unsupported 8-cation-layer ZrO₂ (100) slab cleaved from the tetragonal P42/nmc phase, indexed on a 3.6 × 3.6 × 5.2 Å cell, with 1 × (O added as a peroxide) on each face per 37 Å² cell
functional: LDA on r2SCAN+rVV10 geometries
remark: not checked against measurements; it may have no barrier to the lower form; only metastable
surface energy γ (mean of both faces, relative to the crystal and free O2 at 0 K): 1.6 J m⁻²
energy above the monoclinic bulk (space group P21/c), with O₂ referenced to the free molecule at 0 K: 508.3 meV per cation
size of the vacuum-level shift from one face to the other: 0.00 eV

a free-standing (100) film of 4 cation layers cut from polar orthorhombic (Pca21) Hf0.5Zr0.5O2, polar axis c, Hf and Zr in alternate planes, with 2 × (O replaced by 2 F) on each face per 26 Å² cell
functional: one-shot HSE06 on r2SCAN+rVV10 orbitals and geometries
remark: not checked against measurements
surface energy γ (mean of both faces, relative to the crystal and free HF and H2O at 0 K): -1.1 J m⁻²
energy with respect to the bulk monoclinic (P21/c) phase and isolated HF and H₂O molecules at 0 K: -366.5 meV per cation
bulk energy difference ΔE, parent phase minus monoclinic (P21/c) phase: 66.1 meV per cation
reaction energy ΔE_r of the pristine film with HF, releasing H₂O, per O replaced by 2 F (negative if favourable): -1.988 eV
ionisation energy minus that of the adsorbate-free film (taken from the bulk valence band edge, mean of both sides): 1.62 eV

isolated slab with 8 metal-atom layers built from bulk P21/c HfO₂ in the (110) orientation, with 1 H2O taken up on each face per 38 Å² cell
functional: r2SCAN on r2SCAN+rVV10 geometries
remark: the same calculation in r2SCAN+rVV10 missed its lab check
surface energy γ (mean of both faces, relative to the crystal and free H2O at 0 K): 0.8 J m⁻²
binding energy per adsorbed H₂O relative to the pristine film (negative for favorable binding): -1.994 eV

unsupported (011̄2) slab of corundum-type α-Al₂O₃ (space group R3̄c) containing 3 cation layers, indexed on a 4.8 × 4.8 × 13.0 Å cell, bare
functional: r2SCAN on r2SCAN+rVV10 geometries
remark: not checked against measurements
surface energy γ (mean of both faces): 2.3 J m⁻²
energy relative to the bulk α (corundum, R-3c) phase: 1160.1 meV per cation
size of the vacuum-level shift from one face to the other: 1.89 eV

hexagonal NbSi₂ in P6₄22, (112̄1) facet, outer planes as cut: NbSi/Si/NbSi2/NbSi at depths of 0.0/0.1/0.4/0.8 Å
functional: r2SCAN+rVV10//rev-vdW-DF2
remark: not checked against measurements
surface energy γ: 2.3 J m⁻²

CuAl in C2/m, (111) surface, outer planes as cut: AlCu/Cu/Al2/Cu2 at depths of 0.0/0.3/1.1/1.4 Å, axes: 12.1 × 4.1 × 6.9 Å
functional: rev-vdW-DF2
remark: not checked against measurements
surface energy γ: 1.5 J m⁻²

7-cation-layer rutile (P42/mnm) TiO₂(101) slab in vacuum, bare
functional: PBEsol on r2SCAN+rVV10 geometries
remark: not checked against measurements
surface energy γ (mean of both faces): 1.2 J m⁻²
size of the vacuum-level shift from one face to the other: 0.01 eV

Cu in Fm-3m, (9 9 -1) surface, unreconstructed, vicinal to (110)
functional: RPBE on rescaled PBEsol geometries
remark: not checked against measurements
surface energy γ: 1.3 J m⁻²

cubic PtAl₂ in Fm3̄m, (1 0 0) facet, outer planes as cut: Al2/Pt/Al2/Pt at depths of 0.0/1.5/3.0/4.4 Å
functional: rev-vdW-DF2
remark: not checked against measurements
surface energy γ (at mid-range chemical potentials): 1.6 J m⁻²
surface energy γ (Al-poor limit): 1.8 J m⁻²
surface energy γ (Al-rich limit): 1.5 J m⁻²

freestanding 5-cation-layer (010) slab cleaved from bulk C2/m β-Ga₂O₃, indexed on a 12.2 × 3.0 × 5.8 Å cell, bare
functional: r2SCAN+rVV10
remark: not checked against measurements; it may have no barrier to the lower form; only metastable
surface energy γ (mean of both faces): 2.0 J m⁻²
energy relative to the bulk β (C2/m) phase: 849.4 meV per cation
relative energy (vs. this slab's lowest-energy structure found): 102 meV per cation
size of the vacuum-level shift from one face to the other: 0.77 eV

tetragonal Pt₂Si in I4/mmm, (1 1 2) facet, axes: 4.0 × 4.0 × 6.0 Å
functional: rev-vdW-DF2
remark: not checked against measurements
surface energy γ: 1.6 J m⁻²

NbAl3 in I4/mmm, (001) surface, outer planes as cut: Al2/AlNb/Al2/AlNb at depths of 0.0/2.2/4.3/6.5 Å, axes: 3.8 × 3.8 × 8.6 Å
functional: optB88-vdW//rev-vdW-DF2
remark: not checked against measurements
surface energy γ (at mid-range chemical potentials): 1.8 J m⁻²

3-cation-layer rutile (P42/mnm) GeO₂(001) slab in vacuum, bare, held to its symmetry
functional: LDA on r2SCAN+rVV10 geometries
remark: not checked against measurements; keeps its phase only while its symmetry is held
surface energy γ (mean of both faces): 2.7 J m⁻²
total energy minus that of the bulk rutile (P42/mnm) phase: 2185.3 meV per cation
size of the vacuum-level shift from one face to the other: 0.00 eV

unsupported (110) nanosheet of 10 cation layers taken from cubic rock-salt MgO (Fm-3m), 2×2 cell, with 1 NH3 taken up on each face per 50 Å² cell
functional: PBEsol on r2SCAN+rVV10 geometries
remark: not checked against measurements
surface energy γ (mean of both faces, relative to the crystal and free NH3 at 0 K): 1.8 J m⁻²
energy relative to the bulk rock salt (Fm-3m) phase and free NH3 at 0 K: 277.4 meV per cation
binding energy per adsorbed NH₃ relative to the pristine film (negative for favorable binding): -1.771 eV

orthorhombic Ni₂Si in Pnma, (1 0 0) facet, outer planes as cut: Ni/Si/Si/Ni at depths of 0.0/0.2/0.6/0.8 Å, axes: 5.0 × 3.7 × 7.0 Å
functional: RPBE//rev-vdW-DF2
remark: not checked against measurements
surface energy γ (at mid-range chemical potentials): 1.6 J m⁻²

orthorhombic RhSi in Pnma, (0 0 1) facet, outer planes as cut: Rh/Rh/Si/Si at depths of 0.0/0.6/1.5/2.3 Å, axes: 5.6 × 3.1 × 6.4 Å
functional: optB88-vdW//rev-vdW-DF2
remark: not checked against measurements
surface energy γ (at mid-range chemical potentials): 2.7 J m⁻²

MoSi2, (2 1 -1) surface, C11b structure, unreconstructed, vicinal to (110), second lowest-energy edge termination in PBEsol at midway chemical potentials, whose least coordinated atom is Si with 5 neighbours, with 1 more Si atom per period than the crystal and its terraces would have
functional: r2SCAN+rVV10 on rescaled PBEsol geometries
remark: not checked against measurements
surface energy γ (chemical potentials midway between the pure elements' limits): 2.9 J m⁻²

orthorhombic IrSi in Pnma, (2 0 1) facet, outer planes as cut: Si/Si/Ir/IrSi at depths of 0.0/0.4/0.7/0.9 Å, axes: 5.6 × 3.3 × 6.3 Å
functional: RPBE//rev-vdW-DF2
remark: not checked against measurements
surface energy γ (at mid-range chemical potentials): 2.2 J m⁻²

WSi₂, (3 1 0) facet, C11b structure, unreconstructed, vicinal to (110)
functional: RPBE on rescaled PBEsol geometries
remark: not checked against measurements
surface energy γ: 2.3 J m⁻²

orthorhombic PtSi in Pnma, (1 1 1) facet, outer planes as cut: Si/Pt/Si/Si at depths of 0.0/0.3/0.4/0.5 Å, axes: 5.7 × 3.6 × 6.0 Å
functional: optB88-vdW//rev-vdW-DF2
remark: not checked against measurements
surface energy γ (at mid-range chemical potentials): 1.3 J m⁻²

CoSi₂, (1 1 0) facet, fluorite structure, unreconstructed, terrace ending in a whole Si-Co-Si layer, vicinal to (111), second lowest-energy edge termination in PBEsol at midway chemical potentials, whose least coordinated atom is Si with 3 neighbours, with 1 more Si atom per period than the crystal and its terraces would have
functional: GGA-PBEsol
remark: not checked against measurements
surface energy γ (chemical potentials midway between the pure elements' limits): 2.6 J m⁻²